## monoclinic zirconium dioxide, N substituting for O neighboring La substituting for Zr, charge +3, spin 1/2, on the O site with 3 Zr at a mean 2.09 Å, about C1 symmetry, nucleus: Zr with 7 O at 2.04 to 2.31 Å, 3.08 Å from the atom with the most spin
r²SCAN on HSE06 geometries results
remark: the isotropic part lacks core polarization; in a test radical the isotropic part was over 25% off the all-electron value
b(⁹¹Zr) (axial hf coupling, A∥ = a + 2b): -2.46 MHz

## HZO (HfZrO4) in Pc, Sr substituting for Hf, polar orthorhombic phase, Hf and Zr in alternate (001) planes, charge -1, spin 1/2, about C1 symmetry, nucleus: Zr with 7 O at 2.01 to 2.35 Å, 2.1 Å from the atom with the most spin
DFT-HSE06 results
remark: this charge is never the stable one; the isotropic part lacks core polarization
b(⁹¹Zr) (axial hf coupling, A∥ = a + 2b): 0.89 MHz